Simulation summary

We ran r2SCAN+rVV10 on a surface Hf atom (bonded to 6 O, and to N of the adsorbate; 2.0 Å below the adsorbate-free surface's top heavy atom) beside intact adsorbed aniline on HfO2(-111) (monoclinic, hydroxylated, 2.3 terminal OH + 2.3 bridging OH + 2.3 H2O per nm²) (surface coverage 0.76 nm⁻²) and found that its minimum bond distance r_min(Hf–O) is 2.05 Å, its distance from Hf to its farthest bonded O neighbor is 2.24 Å and its interatomic distance of the Hf-N bond (substrate to adsorbate) is 2.46 Å.
When the ligand transfer F* + TiCl4 → Cl* + TiFCl3, which hands Cl to a top Hf atom (originally bonded to 6 F) on amorphous HfF4 (1.39 nm² supercell) is calculated with r2SCAN+rVV10 (remark: one site of one small amorphous model), the new chlorine–hafnium bond length in the product is 2.32 Å.